Calculated properties

DFT-PBE gives a 2D sheet of niobium(IV) selenide a formation energy of -0.84 eV/atom.

DFT-PBE predicts that orthorhombic Li5Rh6Ni2C4 in Cmmm, orthorhombic has a V/N of 11.0 A^3/atom.

DFT (r2SCAN) predicts that monoclinic NbZr2TiSi4 in Pm, monoclinic has an average DOS within approximately ±0.2 eV of the Fermi level of 0.421 states/eV per atom.

r2SCAN+rVV10 gives trigonal Sn2S3Se in P-3m1, trigonal an average DOS within approximately ±0.4 eV of the Fermi level of 0.148 states/eV per atom.